compound  space group  method  result
TlBaCaY(C$_{2}$O$_{4}$)$_{4}$·8H$_{2}$O  I$\bar{4}$  hybrid DFT (HSE06)  calculated minimum direct energy gap 4.52 eV; calculated band gap including spin-orbit coupling 4.50 eV
ScRhO$_{3}$  Ibca  G0W0 with spin-orbit coupling  calculated energy band gap 1.86 eV